DFT results

| compound | space group | case | theory | remark | electron band mass [mₑ] |
|---|---|---|---|---|---|
| HgPF₆Br | P1 | ultrathin sheet, 1 monolayer | rVV10 | - | 0.52 |
| Rb₄SSe | R3̄m | - | PBEsol | - | 0.32 |
| TiSi₂C₃ | P3m1 | - | r2SCAN | doubtful | 0.78 |
| K2AuI5 | C2/m | - | r2SCAN | doubtful | 0.15 |
| Mg₂ZnS₂Se | Cmc2₁ | - | r2SCAN | - | 0.23 |
| ZnTaVO₆ | Cm | - | LDA | doubtful | 2.72 |
| InGaAl₃P₅ | R3m | - | r2SCAN | - | 0.36 |
| LiNbRhIn | F4̄3m | - | HSE06 | doubtful | 0.33 |
| MgZnGeSi2O8 | Cm | - | r2SCAN | - | 0.40 |
| MgHfO₃ | R3̄ | - | mTASK | - | 2.37 |
| LiAgUF₈ | I4̄m2 | - | HISS | doubtful | 8.38 |
| SrCaI₄ | P2/m | - | r2SCAN+D3(BJ) | - | 0.68 |
| NaPSe3 | P-1 | - | PBEsol | - | 0.63 |
| Sc₂SbAsS₆ | Pm | - | LDA | - | 0.71 |
| K₂PbW₂O₈ | R3̄m | - | PBEsol | - | 1.40 |
| Cd₂Ge₂AsP₃ | C2 | - | PBEsol | - | 0.05 |
| SnGeS₃ | P2₁/c | - | r2SCAN | - | 1.07 |
| C₃Sn₃Si₂ | Cm | - | PBEsol+D3(BJ) | - | 0.54 |
| Pb4AsI5 | C2/m | - | LAK | - | 0.23 |
| SrCuInSe₃ | P2₁/m | - | r2SCAN | - | 0.17 |
| NbSe₂Cl₂ | P1̄ | ultrathin sheet, 1 monolayer | BEEF-vdW | - | 1.35 |
| CuIn₂Se₃Cl | Cm | - | r2SCAN | - | 0.16 |
| Al₅P₂As₂Sb | R3m | - | PBEsol | doubtful: the gap is so narrow that the bands may be inverted | 0.32 |
| CsKCd₂Sb₂ | P3̄m1 | - | HISS | - | 0.07 |